Al in place of Hf at the 180° domain wall on (110) in polar orthorhombic (Pca21) Hf0.5Zr0.5O2, with the tetragonal pattern reversed and the polar layers in register, cations ordered in planes that alternate along c, charge -1, defect at (0, 0, 0) of the non-polar parent's cell, one defect per 74 Å² of wall, wall moving with oxygen crossing the cation plane
functional: HSE06 on r2SCAN+rVV10 geometries
remark: not checked against measurements; depends on the cell's width; uncorrected for its images' field, which can attract the wall
energy barrier for the domain wall to step through the defect in the easier direction: 0.326 eV
energy barrier for the domain wall to step through the defect in the harder direction: 0.502 eV
largest overall uphill energy for the domain wall to get past the defect, easier of the two directions: 0.483 eV
overall energy barrier for the domain wall to pass the defect, harder direction: 0.502 eV

polar orthorhombic Pca2₁ Hf₀.₅Zr₀.₅O₂ with a proton bound to O at the 180° domain wall on (100), with the tetragonal pattern reversed and the polar layers in register, cations ordered in planes that alternate along c, charge +1, defect at (0.25, 0.75, 0.25) of the non-polar parent's cell, 3-fold O site, one defect per 51 Å² of wall, wall moving with oxygen crossing the cation plane
functional: HSE06 on r2SCAN+rVV10 geometries
remark: not checked against measurements; uncorrected for its images' field, which can attract the wall
energy barrier for the domain wall to step through the defect in the easier direction: 0.011 eV
energy barrier for the domain wall to step through the defect in the harder direction: 0.240 eV
largest overall uphill energy for the domain wall to get past the defect, easier of the two directions: 0.488 eV
overall energy barrier for the domain wall to pass the defect, harder direction: 0.500 eV

Er_Hf at the 180° domain wall on (010) in polar orthorhombic Hf₀.₅Zr₀.₅O₂ (space group Pca2_1), opposite sign of tetragonal distortion in the two domains, no polar-layer offset, local Pbca structure, cations layered along [001], defect of charge -1 at fractional coordinates (0, 0, 0) of the paraelectric parent, wall area 53 Å² per defect, oxygen crosses the cation plane as the wall moves
functional: LDA on r2SCAN+rVV10 geometries
remark: not checked against measurements; uncorrected for its images' field, which can attract the wall
energy barrier for the domain wall to step through the defect in the easier direction: 0.822 eV
energy barrier for the domain wall to step through the defect in the harder direction: 0.863 eV
largest overall uphill energy for the domain wall to get past the defect, easier of the two directions: 0.827 eV
overall energy barrier for the domain wall to pass the defect, harder direction: 0.863 eV

substitutional F atom occupying the O site at the (112̄0) wall between 180° domains in R3c LiNbO₃, Y wall, defect charge +1 e, site (0.625, 0.875, 0.25) of the paraelectric rhombohedral parent cell, A_wall = 82 Å² per defect
functional: r2SCAN on r2SCAN+rVV10 geometries
remark: not checked against measurements; uncorrected for its images' field, which can attract the wall
energy barrier for the domain wall to step through the defect in the easier direction: 0.107 eV
energy barrier for the domain wall to step through the defect in the harder direction: 0.244 eV
largest overall uphill energy for the domain wall to get past the defect, easier of the two directions: 0.427 eV
overall energy barrier for the domain wall to pass the defect, harder direction: 0.447 eV